Compound & Space group & Functional & Volume [Å³/atom] \\
\hline
Ir2Al3 & I4/mmm & r2SCAN & 13.9 \\